{"compound": "KTcCl6", "space_group": "R-3m", "system": "+1.12% shear strain between [1-100] and [11-20]", "method": "GAM", "calculated band gap [eV]": 0.00}
{"compound": "rhombohedral C2CaO6Sn", "space_group": "R-3", "system": "+3% biaxial strain parallel to (0001), zero out-of-plane strain", "method": "MGGAC", "calculated band gap [eV]": 4.07}
{"compound": "monoclinic BrIOSc2", "space_group": "C2/m", "method": "r2SCAN+D3(BJ)", "calculated band gap [eV]": 0.22}
{"compound": "triclinic S3V", "space_group": "P-1", "method": "HSE06+D3(BJ)", "calculated band gap [eV]": 1.54}